DFT results

## wurtzite beryllium oxide, F interstitial defect (F$_\text{i}$), q = -1
r2SCAN results
distance from F to Be (the 3 nearest Be): 1.58 Å
stretching force constant between F and Be (the 3 nearest Be): 6.2 eV/Å²
distance from F to O (the 3 nearest O): 2.09 Å
stretching force constant between F and O (the 3 nearest O): 13.1 eV/Å²
distance from F to O (the 4th to 6th nearest O): 2.12 Å
stretching force constant between F and O (the 4th to 6th nearest O): 11.5 eV/Å²